{"formula": "RuCu", "sg": "P4mm", "xc": "BLYP", "formation energy per atom [eV/atom]": 0.21}